DFT results

[HSE06] Ca2MgCu2 in P-3m1, neutral H_i center, 30-atom host supercell: density of states within about 0.4 eV of the Fermi energy = 0.536 states/eV per atom
[LDA] MoSe3 in Cmcm: average volume per atom = 23.6 Å^3/atom
[PBEsol] LiNbO3-type ZnGeO3 in R3c, Sn substituting for Ge, 1 in 8: substitutional energy = 0.19 eV
[PBEsol] MgBeCd2Te4 in Cm, (010) slab, t_film = 6.6 Å: conduction band minimum below the vacuum level = 3.75 eV
[HSE12s] FeCo3Ga2 in P4/mmm, (110) slab, t_film = 6.0 Å: highest spin moment of any atom = 3.427 μ_B
[PBEsol+D3(BJ)] Cd5ZnSTe5 in Pmm2, neutral S_i center, 24-atom supercell, elemental reference states (remark: doubtful: it includes the strain energy of another functional's geometry): E_form = 0.32 eV
[PET-MAD-S 1.6 (machine-learned potential)] AgCdHgBSe4 in I-4: elastic stiffness constant C44 = 26.24 GPa, highest phonon frequency at q = 0 for the cell used in the calculation = 514.4 1/cm, ΔE_mix vs. I-4 AgHg2BSe4 and I-4 AgCd2BSe4 = -3.464 meV/atom, Poisson's ratio (Voigt–Reuss–Hill average) = 0.342, speed of sound (longitudinal, polycrystalline) = 3.669 km/s, vt (polycrystal) = 1.799 km/s
[HSE12] Si3GeC4 in Amm2 (remark: doubtful: it includes the strain energy of another functional's geometry): ΔE_mix vs. P42/mnm SiC and P42/mnm GeC = 10.71 meV/atom
[PBEsol] Ca2Pt2Cd, (010)-oriented film, roughly 9 Å in thickness, outermost Pt sites occupied by Au: average nearest-neighbour interatomic distance = 2.787 Å, out-of-plane distance between the outermost atoms = 8.406 Å, nearest-neighbour distance from a substitution site to the rest of the slab = 2.643 Å
[HSE06] Y3As2Bi in P-3m1, neutral Bi vacancy, 24-atom cell, from the pure elements (remark: doubtful: it includes the strain energy of another functional's geometry): E_form = 2.52 eV
[r2SCAN] BaIn3Bi2 in C2/m, (001) slab, t_film = 7.9 Å (remark: doubtful): density of states within about 0.2 eV of the Fermi energy = 0.350 states/eV per atom
[LDA] Ba3Au in R-3m, (11-20) slab, t_film = 6.9 Å: density of states within about 0.2 eV of the Fermi energy = 0.759 states/eV per atom